compound  symmetry  case  functional  adsorption energy of whole NH3 in r2SCAN [eV]
Sc4As3Se  I4/mmm  (001) surface  r²SCAN  -0.96
YNiSn  Pnma  (101) surface  r²SCAN  -1.09